Calculations on Nb5Co2 in I4/mmm with GGA-PBEsol yield an elastic constant C33 of 297.1 GPa, an elastic constant C44 of 23.99 GPa, a Poisson's ratio (Hill average) of 0.409, a longitudinal speed of sound in a polycrystal of 5.251 km/s, a transverse speed of sound in a polycrystal of 2.060 km/s and an elastic Debye temperature of 279.2 K. Calculations on Mo<sub>2</sub>ReSnS<sub>8</sub> in Pmm2, orthorhombic (Pmm2 atomic arrangement with 0% mixed pairs) with HSEsol (remark: doubtful: it includes the strain energy of another functional's geometry) yield an energy relative to the Pmm2 order with 57% unlike pairs of -92.23 meV/atom. Calculations on Mo2CrNbN4 in P-3m1 with optB88-vdW yield a density of states within about 0.2 eV of the Fermi level of 0.464 states/eV per atom. Calculations on ordered Al<sub>1.5</sub>Ga<sub>0.5</sub>Se<sub>3</sub> in Cm, monoclinic ((001) in-plane biaxial strain of +3%) with GLLB-SC yield a calculated smallest direct gap of 3.432 eV. With SevenNet-l3i5 (machine-learned potential), we obtain for WSn3S4Se4 in R3m (remark: without LO-TO splitting) a highest zone-center phonon of 315 cm-1. Calculations on ordered Ta<sub>0.75</sub>Nb<sub>0.25</sub>Ru in I4/mmm, tetragonal (+1.6% [110] uniaxial strain) with GGA-PBEsol yield a density of states within about 0.2 eV of the Fermi level of 0.850 states/eV per atom, an energy relative to the unstrained cell of 3.980 meV/atom and a uniaxial stress, positive in tension of 4.859 GPa. With r²SCAN, we obtain for Mg2Ti3O8 in C2/m an elastic Debye temperature of 529.0 K. With MACE-MPA-0 (machine-learned potential), we obtain for Co<sub>2</sub>FeAl<sub>4</sub> in I4mm, tetragonal a shear modulus (Hill average) of 36.12 GPa, a Young's modulus (Hill average) of 97.45 GPa and a Poisson's ratio (Hill average) of 0.349. Calculations on Co2NbGe2 in P4/mbm with HSE (remark: doubtful: it includes the strain energy of another functional's geometry) yield a formation energy of 0.07 eV/atom. With PET-OMAD-S (machine-learned potential), we obtain for ZnRhSi2 in P4/nmm (+4.5% uniaxial strain along [010]) a volume of 14.3 Å³/atom. Calculations on CrFe<sub>5</sub>Cu<sub>2</sub> in I4/mmm, tetragonal with r²SCAN (remark: doubtful) yield a density of states within about 0.2 eV of the Fermi level of 0.690 states/eV per atom, a spin polarisation near the Fermi level of -61.71 %, a largest spin moment on one atom of 3.104 μB and an orbital moment of the most magnetic element of 0.055 μB. Calculations on Zr6W in R-3 with r²SCAN yield a volume of 22.0 Å³/atom. With r²SCAN, we obtain for IrRuO<sub>3</sub> in Pm-3m, cubic (remark: doubtful: two programs disagree under PBEsol) a reflectance at 589 nm of 34.67 %, a refractive index at 589 nm of 1.961 and an extinction coefficient at 589 nm of 1.800. With SevenNet-0 (machine-learned potential), we obtain for SrIn<sub>2</sub>SnO<sub>6</sub> in R-3, rhombohedral a volume of 16.0 Å³/atom. Calculations on NbV<sub>2</sub>O<sub>6</sub> in P4<sub>2</sub>/mnm, tetragonal with HSE yield a calculated band gap of 0.00 eV. Calculations on Cr<sub>6</sub>RuPd in Pm-3, cubic with PBEsol+DMFT yield a calculated band gap of 0.00 eV. With r²SCAN, we obtain for hemusite (Cu<sub>6</sub>SnMoS<sub>8</sub>) (shear strain of +3.6% between the [110] and [001] directions) a calculated smallest direct gap of 0.780 eV. With vdW-DF2, we obtain for C<sub>22</sub>H<sub>12</sub>S<sub>4</sub> in P-1, triclinic a calculated band gap of 1.63 eV. Calculations on C10H6As4O4 in Fmmm (+1.2% biaxial strain in the (001) plane) with rev-vdW-DF2 yield a density of states within about 0.4 eV of the Fermi level of 0.060 states/eV per atom. Calculations on RbAgC<sub>2</sub>N<sub>2</sub> in R-3m, rhombohedral with r²SCAN yield an electron effective mass of 0.91 m_e. With HSEsol, we obtain for CrAsSe4 in C2/m (spins up-up-down) a calculated band gap of 0.00 eV. Calculations on Mg4In3Ge in P4/mmm with MS1 yield a formation energy of -0.15 eV/atom. Calculations on Cd<sub>2</sub>SnS<sub>3</sub> in P-3m1, trigonal with GGA-PBEsol yield a volume of 21.1 Å³/atom. With r²SCAN, we obtain for Co<sub>3</sub>PtCu in R3m, rhombohedral (under an applied pressure of 5 GPa) a magnetic moment of 1.14 μB/atom. With LDA, we obtain for NiCuAl<sub>2</sub> in Imm2, orthorhombic a volume of 12.2 Å³/atom. Calculations on MgZr<sub>2</sub>Mo in P4/mmm, tetragonal with HSE yield a density of states within about 0.2 eV of the Fermi level of 0.687 states/eV per atom and a mean Fermi velocity of 4.364 10⁵ m/s. Calculations on Ga5Al3N8 in Amm2 with r²SCAN yield an electron effective mass of 0.23 m_e. Calculations on TiW<sub>5</sub> in C2/m, monoclinic with GGA-PBEsol yield a volume of 15.6 Å³/atom. Calculations on CuZrF6 in R-3 with r²SCAN (remark: doubtful: the average over energy may be far from the value at the Fermi level itself, and can even change the other way) yield a density of states within about 0.4 eV of the Fermi level of 0.334 states/eV per atom. With HSE, we obtain for CoNi<sub>7</sub>B<sub>4</sub> in Cmm2, orthorhombic (remark: doubtful) a volume of 8.6 Å³/atom. With LDA, we obtain for NiAgGa<sub>4</sub> in P4/mmm, tetragonal (-3% [001] uniaxial strain) a density of states within about 0.2 eV of the Fermi level of 0.342 states/eV per atom. Calculations on ordered Cd<sub>0.5</sub>Hg<sub>1.5</sub>PbSiP<sub>4</sub> in C2, monoclinic with rSCAN (remark: doubtful: it includes the strain energy of another functional's geometry) yield a formation energy of 0.03 eV/atom.